{"formula": "V2W5C2N5", "sg": "P3m1", "xc": "AM05", "remark": "doubtful: it includes the strain energy of another functional's geometry", "enthalpy of formation [eV atom⁻¹]": -0.52}
{"formula": "Ba3MgZn5Sb6", "sg": "P31m", "xc": "DFT (PBEsol)", "enthalpy of formation [eV atom⁻¹]": -0.53}
{"formula": "Ir2BiSbSe2", "sg": "P21", "xc": "DFT-LDA", "remark": "doubtful: it includes the strain energy of another functional's geometry", "enthalpy of formation [eV atom⁻¹]": -0.38}
{"formula": "Fe2Ga8AlIn", "sg": "I4/m", "xc": "PET-OMat-S (machine-learned potential)", "enthalpy of formation [eV atom⁻¹]": -0.07}
{"formula": "Ca8Cu3Ni", "sg": "Pm", "xc": "r2SCAN meta-GGA", "enthalpy of formation [eV atom⁻¹]": -0.08}
{"formula": "Cd5S4Se", "sg": "I-4", "xc": "PET-MAD-S 1.6 (machine-learned potential)", "enthalpy of formation [eV atom⁻¹]": -0.81}
{"formula": "CsCl-type LaTl", "sg": "Pm-3m", "xc": "OFR2", "remark": "doubtful: it includes the strain energy of another functional's geometry", "enthalpy of formation [eV atom⁻¹]": -0.49}
{"formula": "Tl2HfCl4I2", "sg": "C2/m", "xc": "DFT (PBEsol)", "enthalpy of formation [eV atom⁻¹]": -1.36}
{"formula": "Cd2Pb2PAs3", "sg": "C2", "xc": "HSE06 hybrid DFT", "enthalpy of formation [eV atom⁻¹]": -0.02}
{"formula": "Co5Cu2", "sg": "P3m1", "xc": "HSE06 hybrid DFT", "remark": "doubtful: it includes the strain energy of another functional's geometry", "enthalpy of formation [eV atom⁻¹]": 0.06}
{"formula": "Al4SnGeTe2", "sg": "I-4", "xc": "DFT (PBEsol)", "enthalpy of formation [eV atom⁻¹]": -0.10}
{"formula": "Au7Ag6", "sg": "R-3m", "xc": "PET-OMat-S (machine-learned potential)", "enthalpy of formation [eV atom⁻¹]": 0.00}